compound & symmetry & system & functional & result \\
\hline
hafnium zirconium tin selenide (HfZrSn2Se8) & - & two-dimensional (2D) nanosheet, uniaxial ΔL/L_0 = -1.2% along the in-plane direction orthogonal to a shortest lattice vector & PBEsol & transverse strain in the plane 0.250 % \\
Mo2SSe3 & Imm2 & +2% biaxial strain in the (010) plane & rev-vdW-DF2 & volume 20.5 Å³ per atom \\